Relaxed structures from a DFT study of an O vacancy holding one H in amorphous In-Ga-Sn-Zn oxide (In:Ga:Sn:Zn = 2:1:1:2)

They can include metastable forms and reference structures, such as a clean host or a free molecule. Learned potentials proposed many of the starting structures, and made any amorphous part.

A periodic cell (Ga10HIn20O84Sn10Zn20, charge +1), relaxed in r2SCAN:
145
Lattice="12.2113 0 0 0 12.2113 0 0 0 12.2113" pbc="T T T"
O 0.656 10.885 0.046
O 1.918 8.049 0.146
Zn 10.349 2.487 0.166
O 4.773 8.228 0.167
Sn 6.127 9.709 0.244
Zn 8.268 0.267 0.494
O 4.944 2.212 0.538
O 1.517 5.375 0.649
In 5.836 6.393 0.551
Sn 1.434 0.436 0.79
Zn 6.831 3.105 0.779
O 7.787 10.74 1.045
In 10.897 10.788 1.057
O 5.147 11.306 1.111
O 8.395 2.059 1.346
O 11.587 3.317 1.429
Ga 2.571 6.81 1.414
Zn 1.664 9.627 1.395
In 9.02 5.439 1.51
O 9.045 7.606 1.559
O 11.966 8.973 1.671
O 6.846 4.847 1.762
O 6.561 8.504 1.884
O 1.979 1.981 2.004
Ga 0.183 4.953 1.985
O 4.269 6.282 1.994
O 2.294 11.334 2.221
O 12.091 0.144 2.303
In 3.937 2.277 2.458
O 10.906 5.911 2.491
O 2.831 8.533 2.665
Zn 4.128 11.228 2.776
O 1.448 6.224 2.872
In 10.603 8.075 2.963
In 7.411 10.195 2.995
O 9.793 10.306 2.955
In 12.181 2.18 3.094
In 4.907 7.987 3.098
Sn 8.49 2.196 3.364
O 9.015 4.137 3.422
O 4.576 0.716 3.64
O 6.53 2.616 3.624
O 4.03 3.958 3.636
O 7.883 0.133 3.73
O 5.253 9.962 3.713
In 6.012 4.724 3.809
O 0.278 4.158 3.877
Ga 1.685 7.795 3.881
O 10.249 1.461 3.981
In 1.167 11.747 4.077
O 6.261 6.779 4.283
In 2.304 4.838 4.355
O 0.1 8.454 4.406
Sn 9.792 11.701 4.402
O 9.546 7.031 4.478
In 10.521 5.093 4.606
O 1.202 1.591 4.744
Ga 7.86 7.535 4.934
O 7.771 9.352 4.853
Sn 5.989 1.148 5.001
O 2.797 6.826 4.979
O 2.664 10.832 5.123
O 11.589 11.315 5.157
Zn 4.583 10.323 5.46
O 7.817 1.777 5.896
O 6.127 4.403 5.954
O 5.957 11.607 6.035
O 11.585 6.002 6.243
O 2.366 3.965 6.312
O 9.104 11.346 6.288
In 12.195 8.092 6.418
O 4.823 1.894 6.496
O 9.461 4.402 6.507
Zn 7.411 10.191 6.553
Sn 1.494 2.106 6.665
Zn 7.669 3.576 6.719
O 7.848 7.126 6.737
Zn 3.294 7.457 6.697
Zn 6.289 6.093 6.93
O 3.78 9.275 6.909
Zn 4.416 3.777 7
Ga 2.361 10.714 6.958
O 1.233 0.156 7.055
Ga 8.52 0.639 7.211
Zn 0.846 5.113 7.18
In 11.536 11.425 7.274
O 4.412 6.093 7.354
O 0.786 9.804 7.379
In 9.666 6.403 7.488
O 0.07 3.294 7.646
O 1.468 7.004 7.584
O 10.531 8.307 7.567
Zn 5.275 0.432 7.721
O 10.204 1.053 7.905
In 10.208 3.191 8.207
O 3.719 11.504 8.156
O 6.734 9.725 8.271
O 7.176 0.338 8.447
O 2.315 2.179 8.535
O 8.086 3.13 8.67
Zn 4.643 9.696 8.695
O 4.586 4.058 8.956
O 6.721 6.043 9.015
O 10.436 10.787 8.985
O 9.9 5.132 9.216
Ga 1.559 7.866 9.198
Zn 7.101 8.048 9.277
Ga 10.503 8.969 9.341
Sn 4.646 6.05 9.37
In 2.703 0.406 9.544
O 4.959 7.989 9.616
O 9.13 7.78 9.698
O 2.507 9.401 9.688
O 0.617 12.17 9.712
Zn 7.114 1.821 9.781
In 0.782 2.774 9.834
Zn 7.041 10.965 9.785
O 4.769 1.407 9.993
O 2.612 6.485 10.026
O 0.019 8.506 10.015
In 10.786 0.284 10.131
O 10.967 2.398 10.223
In 7.925 4.806 10.201
O 0.295 4.803 10.263
Zn 0.922 10.348 10.405
O 5.244 10.696 10.709
Sn 4.546 3.291 10.81
Ga 10.819 5.22 10.852
O 6.638 3.345 11.046
O 2.531 3.413 10.997
Ga 1.916 5.162 11.122
Zn 3.495 8.486 11.064
O 7.44 9.149 11.052
O 7.068 0.42 11.19
O 4.644 5.297 11.346
O 2.988 0.228 11.633
O 10.339 9.51 11.622
Sn 5.035 0.273 11.714
O 7.715 6.321 11.775
O 10.75 6.732 11.822
Sn 9.003 7.994 11.778
H 0.582 1.533 11.898
O 9.52 4.26 11.872
O 10.189 0.393 12.138
Zn 12.091 8.101 12.065

A periodic cell (Ga10HIn20O84Sn10Zn20, charge +1), relaxed in HSE06:
145
Lattice="12.2113 0 0 0 12.2113 0 0 0 12.2113" pbc="T T T"
Zn 10.39 2.495 0.131
O 0.678 10.866 0.08
O 1.935 8.049 0.175
O 4.812 8.243 0.187
Sn 6.143 9.738 0.254
Zn 8.289 0.276 0.458
O 4.941 2.235 0.535
In 5.85 6.388 0.526
O 1.521 5.372 0.636
Sn 1.451 0.415 0.806
Zn 6.832 3.121 0.76
O 7.759 10.787 1.067
In 10.92 10.796 1.078
O 5.132 11.315 1.1
O 8.387 2.065 1.331
O 11.615 3.303 1.421
Ga 2.583 6.79 1.417
Zn 1.674 9.608 1.443
In 9.036 5.436 1.501
O 9.054 7.58 1.545
O 11.968 8.973 1.706
O 6.858 4.859 1.759
O 6.595 8.549 1.889
O 1.996 1.945 2.034
Ga 0.192 4.94 1.972
O 4.294 6.297 1.971
O 12.101 0.14 2.311
O 2.295 11.324 2.25
In 3.944 2.286 2.447
O 10.927 5.91 2.472
O 2.828 8.486 2.72
Zn 4.143 11.264 2.778
O 1.478 6.169 2.859
In 4.934 8.012 3.04
In 10.592 8.064 2.955
In 7.408 10.22 3.005
O 9.783 10.334 2.954
In 12.18 2.17 3.084
Sn 8.502 2.209 3.324
O 9.066 4.126 3.38
O 4.636 0.751 3.616
O 4.025 3.969 3.613
O 7.874 0.155 3.746
O 6.577 2.649 3.661
O 5.24 9.963 3.709
In 5.996 4.736 3.805
O 10.236 1.455 3.948
O 0.269 4.14 3.87
Ga 1.648 7.726 3.883
In 1.158 11.762 4.082
O 6.247 6.784 4.253
In 2.285 4.784 4.363
O 9.525 7.008 4.436
O 0.075 8.406 4.412
Sn 9.782 11.718 4.396
In 10.53 5.091 4.578
O 1.154 1.59 4.765
O 7.764 9.342 4.843
Ga 7.849 7.526 4.91
Sn 6.034 1.146 4.991
O 2.631 6.746 5.069
O 11.574 11.325 5.136
O 2.665 10.928 5.156
Zn 4.553 10.34 5.447
O 7.825 1.761 5.923
O 6.122 4.417 5.952
O 5.961 11.601 6.012
O 11.577 5.986 6.22
O 2.349 3.92 6.31
O 9.112 11.351 6.281
In 12.206 8.068 6.421
O 4.874 1.886 6.479
O 9.472 4.377 6.494
Zn 7.404 10.187 6.542
Sn 1.442 2.095 6.678
Zn 7.67 3.567 6.699
O 7.864 7.091 6.704
Zn 3.258 7.455 6.706
Zn 6.285 6.096 6.94
O 3.741 9.281 6.894
Zn 4.426 3.745 7.003
Ga 2.335 10.734 6.97
O 1.171 0.163 7.083
Ga 8.518 0.629 7.227
Zn 0.846 5.112 7.163
In 11.503 11.401 7.24
O 0.764 9.805 7.342
O 4.412 6.13 7.372
In 9.675 6.367 7.437
O 1.432 7 7.628
O 10.542 8.257 7.566
Zn 5.27 0.4 7.684
O 0.051 3.293 7.652
O 10.192 1.046 7.928
In 10.194 3.182 8.211
O 3.695 11.511 8.166
O 6.713 9.713 8.262
O 7.166 0.326 8.45
O 2.29 2.165 8.528
O 8.088 3.138 8.673
Zn 4.618 9.669 8.675
O 4.574 4.072 8.956
O 6.714 6.052 9.018
O 10.481 10.776 8.984
O 9.889 5.14 9.2
Ga 1.556 7.858 9.232
Zn 7.1 8.06 9.31
Ga 10.522 8.952 9.314
Sn 4.646 6.057 9.37
In 2.72 0.427 9.566
O 4.956 7.986 9.64
O 9.134 7.818 9.72
O 2.512 9.384 9.701
Zn 7.097 1.828 9.77
In 0.784 2.795 9.817
Zn 7.013 10.964 9.775
O 0.658 12.18 9.773
O 4.757 1.427 10.012
O 2.617 6.483 10.04
O 0.021 8.523 10.029
In 10.831 0.275 10.127
O 10.993 2.388 10.216
In 7.92 4.817 10.188
O 0.287 4.806 10.261
Zn 0.945 10.351 10.43
O 5.254 10.713 10.727
Sn 4.546 3.305 10.806
Ga 10.811 5.246 10.832
O 2.534 3.421 10.977
O 6.63 3.368 11.03
Ga 1.908 5.161 11.116
Zn 3.511 8.477 11.09
O 7.451 9.167 11.077
O 7.05 0.451 11.194
O 4.655 5.302 11.335
O 3.001 0.24 11.649
Sn 5.04 0.288 11.72
O 10.343 9.518 11.686
O 7.717 6.334 11.753
O 10.754 6.75 11.8
Sn 9.012 8.007 11.781
H 0.584 1.509 11.945
O 9.535 4.276 11.865
O 10.207 0.389 12.117
Zn 12.081 8.13 12.087

A periodic cell (Ga10HIn20O84Sn10Zn20, charge -1), relaxed in r2SCAN:
145
Lattice="12.2113 0 0 0 12.2113 0 0 0 12.2113" pbc="T T T"
O 0.627 10.9 0.05
O 10.154 0.34 0.07
O 1.908 8.122 0.134
O 4.767 8.275 0.141
Zn 10.211 2.537 0.2
Sn 6.131 9.735 0.208
Zn 8.205 0.285 0.519
O 4.923 2.212 0.504
O 1.341 5.51 0.456
In 5.877 6.452 0.548
Sn 1.398 0.476 0.758
Zn 6.819 3.134 0.772
O 5.101 11.334 1.017
O 7.749 10.755 1.069
In 10.9 10.781 1.128
Ga 2.532 6.783 1.315
O 8.375 2.076 1.362
Zn 1.671 9.651 1.422
O 11.594 3.275 1.455
In 9.04 5.444 1.519
O 9.057 7.616 1.552
O 11.971 8.972 1.69
O 6.851 4.867 1.768
O 6.554 8.484 1.848
Ga 0.174 4.949 1.94
O 4.239 6.294 1.896
O 1.973 1.997 2.045
O 2.296 11.376 2.192
O 12.1 0.146 2.355
In 3.951 2.295 2.439
O 10.922 5.908 2.485
O 2.793 8.506 2.682
Zn 4.137 11.27 2.713
O 1.512 6.104 2.803
In 4.87 7.986 3.041
In 10.607 8.043 2.966
In 7.412 10.187 2.999
O 9.8 10.296 3.008
In 12.166 2.196 3.165
Sn 8.482 2.2 3.396
O 9.044 4.125 3.44
O 4.587 0.728 3.628
O 6.515 2.619 3.61
O 4.01 3.979 3.619
O 5.235 9.972 3.638
O 7.885 0.134 3.721
In 5.993 4.72 3.807
O 0.236 4.185 3.933
Ga 1.668 7.669 3.851
O 10.243 1.457 3.988
In 1.189 11.816 4.111
O 6.22 6.78 4.251
O 9.497 6.99 4.422
O 0.101 8.365 4.386
Sn 9.832 11.707 4.441
In 2.264 4.747 4.471
In 10.519 5.08 4.704
O 7.711 9.32 4.831
O 1.118 1.624 4.85
Ga 7.833 7.511 4.908
Sn 6.012 1.128 4.996
O 2.779 6.752 4.983
O 2.697 10.883 5.116
O 11.623 11.371 5.251
Zn 4.604 10.31 5.403
O 7.849 1.788 5.852
O 6.145 4.396 5.944
O 5.955 11.584 6.016
O 9.034 11.325 6.243
O 11.5 6.121 6.329
O 2.523 3.842 6.373
In 12.191 8.171 6.428
O 4.937 1.874 6.539
O 9.407 4.468 6.537
Zn 7.419 10.173 6.538
Zn 7.688 3.566 6.744
O 7.846 7.179 6.724
Zn 3.283 7.452 6.695
Sn 1.357 2.247 6.812
Zn 6.334 6.082 6.91
O 3.826 9.28 6.874
Ga 2.437 10.707 6.949
Zn 4.455 3.75 6.984
O 1.436 0.264 7.172
Ga 8.567 0.641 7.174
O 12.075 3.492 7.263
O 0.805 9.897 7.314
O 4.476 6.15 7.352
In 11.659 11.545 7.423
In 9.643 6.441 7.542
O 1.498 7.095 7.545
O 10.498 8.386 7.541
Zn 0.562 5.282 7.631
Zn 5.311 0.393 7.747
O 10.285 1.068 7.724
O 3.738 11.496 8.205
In 10.27 3.137 8.271
O 6.765 9.734 8.253
O 7.231 0.339 8.426
O 8.139 3.097 8.666
Zn 4.664 9.68 8.704
O 1.723 2.311 8.895
O 4.549 4.067 8.942
O 6.831 5.971 8.974
O 10.206 10.822 8.954
O 9.971 5.092 9.247
Zn 7.15 8.051 9.249
Ga 1.459 7.681 9.284
Ga 10.475 9.022 9.301
In 2.501 0.468 9.369
Sn 4.765 6.054 9.354
O 5.121 7.991 9.599
O 2.491 9.275 9.632
O 0.445 11.914 9.586
O 0.458 5.71 9.688
O 9.144 7.773 9.668
Zn 7.149 1.813 9.77
Zn 7.116 10.955 9.76
O 4.744 1.463 9.926
O 12.183 8.576 10.003
O 2.834 6.568 10.088
In 10.702 0.112 10.283
O 10.796 2.208 10.278
In 8.013 4.787 10.258
Zn 1.021 10.265 10.448
O 5.278 10.678 10.638
Sn 4.57 3.328 10.81
Ga 11.039 5.276 10.779
In 0.726 2.38 10.887
Ga 1.829 5.235 10.909
O 6.678 3.312 11.034
Zn 3.522 8.441 11.002
O 7.493 9.196 11.048
O 2.582 3.576 11.143
O 7.051 0.405 11.171
H 12.042 4.077 11.311
O 4.85 5.309 11.303
O 2.928 0.19 11.481
Sn 4.967 0.259 11.583
O 10.327 9.545 11.656
O 7.721 6.378 11.751
O 10.755 6.747 11.799
Sn 9.028 7.996 11.765
O 9.482 4.312 11.904
Zn 12.08 8.127 12.063

A periodic cell (Ga10HIn20O84Sn10Zn20, charge -1), relaxed in HSE06:
145
Lattice="12.2113 0 0 0 12.2113 0 0 0 12.2113" pbc="T T T"
O 10.168 0.32 0.059
O 0.634 10.9 0.076
Zn 10.234 2.555 0.176
O 1.914 8.123 0.16
O 4.794 8.289 0.162
Sn 6.138 9.758 0.216
Zn 8.221 0.289 0.489
O 4.923 2.233 0.502
O 1.344 5.511 0.451
In 5.883 6.448 0.527
Sn 1.402 0.472 0.769
Zn 6.821 3.148 0.755
O 5.084 11.34 1.004
O 7.716 10.793 1.093
In 10.913 10.787 1.146
O 8.38 2.084 1.343
Ga 2.534 6.772 1.322
O 11.611 3.272 1.457
In 9.052 5.442 1.521
O 9.063 7.593 1.543
Zn 1.673 9.641 1.463
O 11.965 8.978 1.719
O 6.862 4.878 1.766
O 6.578 8.519 1.849
Ga 0.18 4.943 1.929
O 4.255 6.307 1.874
O 1.985 1.978 2.057
O 2.291 11.375 2.211
O 12.111 0.158 2.357
In 3.952 2.299 2.427
O 10.939 5.91 2.469
O 2.788 8.465 2.719
Zn 4.143 11.299 2.71
O 1.532 6.06 2.796
In 4.888 8.002 2.99
In 10.604 8.027 2.957
In 7.403 10.2 3.008
O 9.789 10.329 3.008
In 12.161 2.198 3.164
Sn 8.496 2.212 3.356
O 9.092 4.115 3.407
O 4.644 0.755 3.598
O 6.561 2.647 3.638
O 4.007 3.982 3.594
O 5.218 9.968 3.628
O 7.866 0.159 3.735
In 5.976 4.725 3.805
O 0.229 4.178 3.943
Ga 1.65 7.611 3.857
O 10.228 1.447 3.955
In 1.175 11.839 4.12
O 6.212 6.779 4.217
O 9.485 6.971 4.389
O 0.088 8.317 4.393
Sn 9.819 11.72 4.442
In 2.254 4.699 4.481
In 10.523 5.079 4.695
O 7.704 9.306 4.817
O 1.078 1.63 4.863
Ga 7.825 7.499 4.883
Sn 6.066 1.115 4.973
O 2.688 6.686 5.033
O 2.688 10.942 5.127
O 11.606 11.385 5.242
Zn 4.575 10.322 5.387
O 7.864 1.772 5.871
O 6.143 4.407 5.944
O 5.961 11.57 5.985
O 9.028 11.326 6.235
O 11.487 6.114 6.326
O 2.549 3.767 6.351
In 12.183 8.162 6.429
O 4.993 1.854 6.51
O 9.418 4.454 6.522
Zn 7.414 10.164 6.529
Zn 7.696 3.555 6.722
O 7.857 7.149 6.692
Zn 3.25 7.447 6.697
Sn 1.34 2.24 6.827
Zn 6.327 6.082 6.922
O 3.789 9.286 6.859
Ga 2.417 10.72 6.947
Zn 4.473 3.703 6.985
O 1.399 0.27 7.169
Ga 8.57 0.633 7.186
O 12.079 3.485 7.3
O 0.787 9.902 7.289
O 4.478 6.195 7.373
In 11.655 11.547 7.412
In 9.639 6.418 7.512
O 1.467 7.109 7.569
O 10.502 8.35 7.55
Zn 5.317 0.356 7.699
O 10.286 1.063 7.726
Zn 0.517 5.297 7.667
O 6.743 9.721 8.246
O 3.721 11.507 8.196
In 10.265 3.126 8.281
O 7.229 0.328 8.428
O 8.147 3.1 8.666
Zn 4.638 9.656 8.691
O 1.727 2.288 8.902
O 4.553 4.08 8.939
O 6.823 5.984 8.978
O 10.259 10.82 8.967
O 9.961 5.096 9.239
Ga 1.468 7.704 9.297
Zn 7.142 8.063 9.287
Ga 10.49 9.012 9.292
In 2.52 0.469 9.39
Sn 4.76 6.062 9.354
O 5.111 7.989 9.628
O 0.484 11.912 9.605
O 0.445 5.697 9.7
O 9.143 7.804 9.69
O 2.504 9.278 9.652
Zn 7.131 1.821 9.758
Zn 7.086 10.954 9.753
O 4.735 1.481 9.948
O 12.19 8.583 10.015
O 2.824 6.568 10.088
In 8.008 4.8 10.249
In 10.757 0.105 10.296
O 10.812 2.196 10.279
Zn 1.034 10.265 10.475
O 5.281 10.694 10.65
Sn 4.568 3.341 10.803
Ga 11.029 5.283 10.774
In 0.748 2.377 10.891
Ga 1.821 5.237 10.908
O 6.67 3.336 11.019
Zn 3.529 8.424 11.028
O 2.589 3.587 11.126
O 7.501 9.217 11.074
O 7.032 0.431 11.175
H 12.04 4.066 11.317
O 4.846 5.317 11.291
O 2.937 0.201 11.492
Sn 4.969 0.272 11.587
O 7.712 6.396 11.729
O 10.332 9.538 11.705
O 10.753 6.754 11.788
Sn 9.031 8.001 11.769
O 9.477 4.33 11.901
Zn 12.067 8.143 12.081

A periodic cell (Ga10HIn20O84Sn10Zn20, charge +1), relaxed in r2SCAN:
145
Lattice="12.2113 0 0 0 12.2113 0 0 0 12.2113" pbc="T T T"
O 0.435 10.889 0.021
O 2.038 8.154 0.134
O 4.853 8.28 0.161
Sn 6.281 9.693 0.215
Zn 10.194 2.446 0.439
Zn 8.239 0.298 0.535
O 1.336 5.672 0.472
In 5.855 6.389 0.534
Sn 1.427 0.296 0.644
O 4.85 2.25 0.562
Zn 6.811 3.091 0.863
In 10.61 10.565 0.878
H 2.113 1.854 0.959
O 8.088 10.659 0.975
O 5.467 11.383 1.166
Ga 2.591 6.862 1.415
Zn 1.566 9.569 1.446
O 8.369 2.028 1.474
O 11.582 3.246 1.507
O 9.09 7.482 1.485
O 11.904 8.832 1.48
In 9.094 5.323 1.627
O 6.87 4.865 1.773
Ga 0.349 4.83 1.895
O 6.642 8.557 1.905
O 4.283 6.306 1.954
O 2.329 11.255 2.12
O 0.153 0.444 2.359
In 3.666 2.566 2.355
O 11.017 5.755 2.507
O 1.772 3.469 2.607
Zn 4.187 11.324 2.648
O 2.787 8.483 2.727
O 1.469 6.134 2.835
In 10.674 7.918 2.896
O 9.952 10.208 2.936
In 7.455 10.242 2.961
In 4.927 8.022 3.059
In 12.154 2.361 3.366
O 4.269 0.89 3.497
O 8.91 4.09 3.547
O 8.065 0.008 3.64
Sn 8.464 2.109 3.553
O 6.497 2.539 3.579
O 5.234 10.022 3.646
O 4.19 3.958 3.792
In 6.114 4.737 3.829
Ga 1.668 7.639 3.918
In 1.254 11.807 4.008
O 10.285 1.431 4.085
In 2.269 4.678 4.338
O 6.268 6.827 4.281
O 9.499 6.975 4.376
O 0.072 8.319 4.394
Sn 9.909 11.63 4.362
O 0.043 4.135 4.579
In 10.417 5.079 4.787
O 7.805 9.398 4.827
Sn 5.651 1.308 4.937
O 1.287 1.554 4.869
Ga 7.874 7.574 4.913
O 2.776 6.686 4.989
O 11.701 11.282 5.141
O 2.709 11.077 5.219
Zn 4.549 10.363 5.385
O 7.77 1.774 5.799
O 5.888 11.734 5.898
O 6.13 4.406 5.965
O 9.196 11.371 6.3
O 2.353 3.983 6.376
In 12.128 8.131 6.446
O 4.648 1.956 6.527
O 11.355 6.152 6.543
Zn 7.42 10.257 6.488
O 9.395 4.387 6.587
Zn 3.277 7.443 6.644
Zn 7.638 3.556 6.73
O 7.867 7.187 6.722
Sn 1.526 2.098 6.762
O 3.781 9.285 6.828
Zn 6.322 6.109 6.904
Zn 4.333 3.903 7.008
Ga 2.369 10.764 7.007
Zn 0.738 5.104 7.073
Ga 8.493 0.681 7.152
O 4.439 6.125 7.346
O 0.852 9.779 7.325
In 11.481 11.287 7.251
O 1.151 0.171 7.462
O 1.472 7.023 7.515
O 10.502 8.747 7.582
Zn 5.241 0.46 7.664
O 0.059 3.256 7.682
In 9.608 6.595 7.716
O 10.127 0.983 8.046
In 10.176 3.207 8.207
O 6.75 9.775 8.209
O 3.745 11.506 8.197
O 7.117 0.356 8.373
O 2.419 2.223 8.57
Zn 4.685 9.693 8.556
O 8.017 3.089 8.664
O 4.626 4.089 8.976
O 6.724 6.083 8.98
Ga 1.604 7.88 9.127
Zn 7.08 8.079 9.248
O 9.806 5.092 9.281
O 11.277 10.869 9.343
Sn 4.661 6.095 9.36
O 9.163 7.742 9.544
Ga 10.584 9.018 9.463
In 2.688 0.419 9.592
O 4.94 8.061 9.575
O 2.419 9.485 9.696
Zn 6.998 11.018 9.722
Zn 7.097 1.806 9.786
In 0.815 2.852 9.81
O 2.658 6.524 9.955
O 0.048 8.284 10.04
O 4.727 1.41 10.068
In 10.889 0.527 10.205
O 10.901 2.626 10.216
O 0.302 4.848 10.202
In 7.852 4.752 10.172
Zn 0.755 10.2 10.456
O 0.801 0.855 10.648
Sn 4.544 3.324 10.829
O 5.339 10.673 10.763
Ga 10.79 4.98 10.875
Ga 1.924 5.237 11.037
O 7.5 9.037 11.003
O 6.62 3.311 11.108
O 2.54 3.494 11.079
Zn 3.576 8.681 11.051
O 7.097 0.423 11.18
O 4.662 5.343 11.33
O 10.224 9.405 11.376
O 3.065 12.065 11.619
Sn 5.059 0.261 11.741
O 7.658 6.27 11.673
O 10.739 6.593 11.729
Sn 9.031 7.788 11.686
O 9.464 4.184 11.995
Zn 0.065 7.701 12.053
O 10.188 0.399 12.179

A periodic cell (Ga10HIn20O84Sn10Zn20, charge +1), relaxed in HSE06:
145
Lattice="12.2113 0 0 0 12.2113 0 0 0 12.2113" pbc="T T T"
O 0.458 10.905 0.025
O 2.051 8.169 0.175
O 4.883 8.299 0.164
Sn 6.279 9.734 0.235
Zn 10.278 2.503 0.298
Zn 8.277 0.31 0.493
O 1.289 5.678 0.477
In 5.844 6.394 0.502
O 4.872 2.255 0.579
Sn 1.427 0.276 0.696
H 1.607 1.953 0.704
Zn 6.839 3.131 0.816
In 10.652 10.602 0.89
O 8.048 10.699 0.993
O 5.435 11.394 1.171
O 8.402 2.063 1.406
Ga 2.586 6.833 1.401
O 11.632 3.277 1.473
O 9.062 7.551 1.47
O 11.902 8.883 1.525
Zn 1.593 9.563 1.511
In 9.057 5.4 1.588
O 6.882 4.892 1.763
Ga 0.231 4.897 1.949
O 4.292 6.337 1.922
O 6.645 8.607 1.911
O 2.349 11.287 2.148
O 0.115 0.341 2.409
O 10.952 5.871 2.432
In 3.889 2.532 2.469
O 1.953 3.172 2.657
Zn 4.212 11.345 2.69
O 1.518 6.029 2.811
O 2.762 8.416 2.792
In 10.619 7.983 2.906
O 9.914 10.273 2.934
In 4.945 8.033 3.014
In 7.458 10.262 2.972
In 12.209 2.301 3.271
Sn 8.518 2.156 3.432
O 8.945 4.124 3.499
O 4.473 0.864 3.573
O 6.582 2.582 3.636
O 8.009 0.059 3.681
O 5.223 9.998 3.662
O 4.266 4.051 3.791
In 6.187 4.765 3.86
Ga 1.61 7.531 3.914
O 10.273 1.436 4.026
In 1.206 11.793 4.064
O 0.025 4.19 4.235
In 2.28 4.56 4.29
O 6.277 6.85 4.263
O 9.489 6.972 4.371
O 0.042 8.276 4.383
Sn 9.867 11.668 4.378
In 10.425 5.078 4.77
O 7.823 9.402 4.825
O 1.156 1.531 4.924
Ga 7.875 7.581 4.926
Sn 5.867 1.251 4.993
O 2.521 6.551 5.114
O 11.645 11.264 5.141
O 2.704 11.108 5.222
Zn 4.533 10.376 5.386
O 7.791 1.739 5.879
O 5.932 11.669 5.946
O 6.182 4.43 5.987
O 2.333 3.911 6.339
O 9.202 11.373 6.32
In 12.162 8.081 6.437
O 4.804 1.941 6.523
O 11.407 6.09 6.488
Zn 7.415 10.254 6.495
O 9.441 4.353 6.577
Zn 3.237 7.411 6.636
Zn 7.674 3.542 6.74
O 7.891 7.158 6.723
Sn 1.48 2.072 6.787
O 3.739 9.262 6.8
Zn 6.325 6.111 6.945
Zn 4.364 3.851 6.996
Ga 2.357 10.754 7.001
Zn 0.819 5.12 7.098
Ga 8.51 0.658 7.216
In 11.503 11.289 7.231
O 0.83 9.772 7.273
O 1.146 0.146 7.421
O 4.434 6.137 7.353
O 1.453 7.028 7.597
O 10.54 8.59 7.602
Zn 5.256 0.43 7.673
O 0.055 3.254 7.704
In 9.646 6.582 7.688
O 10.14 1 8.07
In 10.186 3.214 8.243
O 6.721 9.743 8.209
O 3.74 11.489 8.193
O 7.138 0.325 8.427
Zn 4.673 9.646 8.507
O 2.415 2.202 8.554
O 8.043 3.106 8.695
O 4.586 4.099 8.976
O 6.69 6.088 9.008
Ga 1.602 7.878 9.199
O 9.813 5.116 9.267
Zn 7.07 8.075 9.272
O 11.206 10.827 9.28
Sn 4.625 6.092 9.361
Ga 10.586 8.988 9.466
In 2.725 0.419 9.592
O 9.144 7.756 9.569
O 4.899 8.049 9.586
O 2.406 9.493 9.712
Zn 6.973 10.983 9.741
Zn 7.085 1.818 9.793
In 0.807 2.801 9.823
O 2.637 6.5 9.996
O 4.732 1.43 10.084
O 0.049 8.318 10.084
In 10.879 0.486 10.164
O 0.281 4.8 10.214
In 7.856 4.784 10.172
O 10.893 2.583 10.277
O 0.777 0.739 10.42
Zn 0.738 10.257 10.431
Sn 4.53 3.334 10.824
O 5.323 10.7 10.798
Ga 10.789 5.07 10.868
O 7.485 9.092 11.007
O 6.603 3.353 11.084
O 2.531 3.48 11.067
Ga 1.884 5.208 11.06
Zn 3.587 8.715 11.071
O 7.07 0.463 11.208
O 4.656 5.338 11.324
O 10.218 9.449 11.398
O 3.066 12.156 11.647
O 7.658 6.31 11.673
O 10.725 6.665 11.719
Sn 9.014 7.852 11.687
Sn 5.061 0.287 11.763
O 9.472 4.254 11.976
Zn 0.055 7.761 12.093
O 10.218 0.388 12.151
